Mn3P4O6F6 in I-43m; PBE+U; lattice parameter a 8.333 Å
In2Ga2N3As in Cm; LDA; total DOS at the Fermi energy 0.114 states/eV per atom